Computed values

## Rb4Mn3Cl10 (I4/mmm, #139)
r2SCAN+U+rVV10 shifted to the HSE06 gap results
refractive index at long wavelengths: 1.71
electronic permittivity: 2.94
refractive index at 589 nm: 1.74
birefringence at long wavelengths: 0.002
birefringence at 589 nm: 0.003
Abbe number: 40

## Ti5V(PO4)6 (P1, #1)
r2SCAN+U shifted to the HSE06 gap results
refractive index at long wavelengths: 2.00
electronic permittivity: 3.98
refractive index at 589 nm: 1.61
birefringence at long wavelengths: 0.592
birefringence at 589 nm: 0.756
onset of direct absorption at 1 per μm: 1.45 eV

## SrGeVO5 (C2/c, #15)
r2SCAN+U shifted to the HSE06 gap results
refractive index at long wavelengths: 2.04
electronic permittivity: 4.16
refractive index at 589 nm: 2.13
birefringence at long wavelengths: 0.299
birefringence at 589 nm: 0.392
onset of direct absorption at 1 per μm: 2.67 eV

## CaMg14CrO16 (Pmmm, #47)
r2SCAN+U shifted to the HSE06 gap results
refractive index at long wavelengths: 1.73
electronic permittivity: 2.99
refractive index at 589 nm: 1.76
birefringence at long wavelengths: 0.069
birefringence at 589 nm: 0.123
onset of direct absorption at 1 per μm: 3.04 eV

## 2H-gadolinium(II) iodide
r2SCAN+rVV10 shifted to the HSE06 gap results
refractive index at long wavelengths: 2.46
electronic permittivity: 6.04
refractive index at 589 nm: 2.90
birefringence at long wavelengths: 0.315
birefringence at 589 nm: 0.779
onset of direct absorption at 1 per μm: 2.28 eV

## C10H22Cl4N2Pd (P21/c, #14)
r2SCAN+rVV10 shifted to the HSE06 gap results
refractive index at long wavelengths: 1.71
electronic permittivity: 2.92
refractive index at 589 nm: 1.74
birefringence at long wavelengths: 0.027
birefringence at 589 nm: 0.028
Abbe number: 25

## C3H7KN8O4 (P-1, #2)
r2SCAN+rVV10 shifted to the HSE06 gap results
refractive index at long wavelengths: 1.69
electronic permittivity: 2.86
refractive index at 589 nm: 1.73
birefringence at long wavelengths: 0.392
birefringence at 589 nm: 0.449
Abbe number: 23

## K2VS3 (P-1)
r2SCAN+rVV10 shifted to the HSE06 gap results
refractive index at long wavelengths: 2.15
electronic permittivity: 4.62
refractive index at 589 nm: 2.39
birefringence at long wavelengths: 0.315
birefringence at 589 nm: 0.551
onset of direct absorption at 1 per μm: 2.17 eV

## Tl2PbPu3O12 (C2, #5)
r2SCAN shifted to the HSE06 gap results
refractive index at long wavelengths: 2.32
electronic permittivity: 5.39
refractive index at 589 nm: 2.51
birefringence at long wavelengths: 0.075
birefringence at 589 nm: 0.158
onset of direct absorption at 1 per μm: 2.49 eV

## Cs3Eu2I2Br5 (I4/mmm, #139)
r2SCAN+rVV10 shifted to the HSE06 gap results
refractive index at long wavelengths: 1.70
electronic permittivity: 2.89
refractive index at 589 nm: 1.74
birefringence at long wavelengths: 0.006
birefringence at 589 nm: 0.003
Abbe number: 23

## K3ScP2 (Ibam, #72)
r2SCAN+rVV10 shifted to the HSE06 gap results
refractive index at long wavelengths: 2.30
electronic permittivity: 5.30
refractive index at 589 nm: 2.66
birefringence at long wavelengths: 0.144
birefringence at 589 nm: 0.278
onset of direct absorption at 1 per μm: 2.39 eV

## BaLu2F8 (C2/m, #12)
r2SCAN shifted to the HSE06 gap results
refractive index at long wavelengths: 1.56
electronic permittivity: 2.44
refractive index at 589 nm: 1.57
birefringence at long wavelengths: 0.015
birefringence at 589 nm: 0.016
Abbe number: 110

## Rb3NaMg2Br8 (P-3m1, #164)
r2SCAN+rVV10 shifted to the HSE06 gap results
refractive index at long wavelengths: 1.65
electronic permittivity: 2.73
refractive index at 589 nm: 1.68
birefringence at long wavelengths: 0.021
birefringence at 589 nm: 0.021
Abbe number: 37

## Cs3Na2I3Br2 (I4/mmm)
r2SCAN shifted to the HSE06 gap+SOC results
refractive index at long wavelengths: 1.69
electronic permittivity: 2.86
refractive index at 589 nm: 1.73
birefringence at long wavelengths: 0.002
birefringence at 589 nm: 0.001
Abbe number: 28

## K4PaPu3O12 (I4/mmm, #139)
r2SCAN shifted to the HSE06 gap results
refractive index at long wavelengths: 2.11
electronic permittivity: 4.46
refractive index at 589 nm: 2.23
birefringence at long wavelengths: 0.086
birefringence at 589 nm: 0.210
onset of direct absorption at 1 per μm: 2.75 eV

## Na4BiH (C2/m)
r2SCAN+rVV10 shifted to the HSE06 gap results
refractive index at long wavelengths: 2.78
electronic permittivity: 7.74
refractive index at 589 nm: 3.46
birefringence at long wavelengths: 0.109
birefringence at 589 nm: 0.460
onset of direct absorption at 1 per μm: 1.43 eV

## uranyl dichloride (Pnma, #62)
r2SCAN shifted to the HSE06 gap+SOC results
refractive index at long wavelengths: 1.97
electronic permittivity: 3.89
refractive index at 589 nm: 2.07
birefringence at long wavelengths: 0.182
birefringence at 589 nm: 0.284
Abbe number: 10

## calcium metastannate (Pnma, #62)
r2SCAN shifted to the HSE06 gap results
refractive index at long wavelengths: 1.92
electronic permittivity: 3.68
refractive index at 589 nm: 1.95
birefringence at long wavelengths: 0.012
birefringence at 589 nm: 0.012
Abbe number: 36

## K2HfSnS4 (P2/m, #10)
r2SCAN+rVV10 shifted to the HSE06 gap results
refractive index at long wavelengths: 2.71
electronic permittivity: 7.37
refractive index at 589 nm: 3.40
birefringence at long wavelengths: 0.702
birefringence at 589 nm: 1.869
onset of direct absorption at 1 per μm: 1.70 eV

## K3RuCl2F6 (P-3m1, #164)
r2SCAN shifted to the HSE06 gap results
refractive index at long wavelengths: 1.68
electronic permittivity: 2.83
refractive index at 589 nm: 2.22
birefringence at long wavelengths: 0.060
birefringence at 589 nm: 0.709
onset of direct absorption at 1 per μm: 2.10 eV

## HgAsP (P3m1, #156)
r2SCAN+rVV10 shifted to the HSE06 gap results
refractive index at long wavelengths: 3.79
electronic permittivity: 14.4
refractive index at 589 nm: 3.72
birefringence at long wavelengths: 0.480
birefringence at 589 nm: 0.025
onset of direct absorption at 1 per μm: 1.24 eV

## γ-diindium trisulfide (P-3m1, #164)
r2SCAN+rVV10 shifted to the HSE06 gap results
refractive index at long wavelengths: 2.66
electronic permittivity: 7.06
refractive index at 589 nm: 2.94
birefringence at long wavelengths: 0.022
birefringence at 589 nm: 0.022
onset of direct absorption at 1 per μm: 2.00 eV
lab value: In2S3 (β, I41/amd): electronic permittivity 6.5 (300 K, n-type); In2S3 (γ, P-3m1): refractive index 2.84 (300 K, Sb-doped)

## NaTiP2O7 (P21/c)
r2SCAN+U shifted to the HSE06 gap results
refractive index at long wavelengths: 1.64
electronic permittivity: 2.69
refractive index at 589 nm: 1.66
birefringence at long wavelengths: 0.046
birefringence at 589 nm: 0.052
Abbe number: 48

## Ra2AcTaO6 (C2/m, #12)
r2SCAN shifted to the HSE06 gap results
refractive index at long wavelengths: 2.01
electronic permittivity: 4.04
refractive index at 589 nm: 2.05
birefringence at long wavelengths: 0.011
birefringence at 589 nm: 0.012
Abbe number: 38

## CsFeCr2O8 (C2/m)
r2SCAN+U shifted to the HSE06 gap results
refractive index at long wavelengths: 2.04
electronic permittivity: 4.16
refractive index at 589 nm: 2.16
birefringence at long wavelengths: 0.047
birefringence at 589 nm: 0.072
Abbe number: 11

## β-trizinc diphosphate (P21/c, #14)
r2SCAN shifted to the HSE06 gap results
refractive index at long wavelengths: 1.67
electronic permittivity: 2.81
refractive index at 589 nm: 1.69
birefringence at long wavelengths: 0.023
birefringence at 589 nm: 0.024
Abbe number: 68

## BaSr2CrO5 (I4/mcm, #140)
r2SCAN+U shifted to the HSE06 gap results
refractive index at long wavelengths: 1.93
electronic permittivity: 3.73
refractive index at 589 nm: 1.98
birefringence at long wavelengths: 0.072
birefringence at 589 nm: 0.090
Abbe number: 25

## La4Si2O7Se3 (I41/amd, #141)
r2SCAN shifted to the HSE06 gap results
refractive index at long wavelengths: 2.23
electronic permittivity: 4.98
refractive index at 589 nm: 2.33
birefringence at long wavelengths: 0.017
birefringence at 589 nm: 0.017
Abbe number: 17

## Mg4SnGe (P4/mmm, #123)
r2SCAN shifted to the HSE06 gap results
refractive index at long wavelengths: 3.85
electronic permittivity: 14.8
refractive index at 589 nm: 5.15
birefringence at long wavelengths: 0.089
birefringence at 589 nm: 0.088
onset of direct absorption at 1 per μm: 1.59 eV

## magnesium indium telluride (I-4, #82)
r2SCAN shifted to the HSE06 gap+SOC results
refractive index at long wavelengths: 2.77
electronic permittivity: 7.68
refractive index at 589 nm: 3.30
birefringence at long wavelengths: 0.020
birefringence at 589 nm: 0.024
onset of direct absorption at 1 per μm: 1.83 eV

## Na6AmO6 (R-3, #148)
r2SCAN shifted to the HSE06 gap results
refractive index at long wavelengths: 1.84
electronic permittivity: 3.39
refractive index at 589 nm: 1.93
birefringence at long wavelengths: 0.045
birefringence at 589 nm: 0.080
onset of direct absorption at 1 per μm: 2.42 eV

## Ca4PdN2 (Cmcm, #63)
r2SCAN shifted to the HSE06 gap results
refractive index at long wavelengths: 3.60
electronic permittivity: 12.9
refractive index at 589 nm: 3.21
birefringence at long wavelengths: 0.952
birefringence at 589 nm: 2.086
onset of direct absorption at 1 per μm: 0.94 eV